First-principles data

## diffusion of the pair of substitutional W and a vacancy on Rh sites along the Σ3 (112)[1-10] symmetric tilt grain boundary in CsCl-type RhAl
DFT (PBEsol) results
remark: not checked against measurements; a path might leave an antisite behind
migration barrier E_m, [11-1] direction: 3.90 eV
migration barrier along the easiest direction, referenced to bulk: -0.08 eV
migration barrier in the easiest direction minus the bulk's, plus the segregation energy: -0.79 eV

## tantalum carbide (space group Fm-3m), Sc diffusion by exchange with a vacancy, on Ta's site, paired with a vacancy of Ta
PBEsol on r2SCAN geometries results
remark: not checked against measurements; a saddle isn't fully relaxed; activation energies built on it missed their lab check
migration energy for three-dimensional diffusion: 5.88 eV
maximum saddle-point energy of the dopant-moving jumps, with the lowest dopant–vacancy pair as zero: 4.89 eV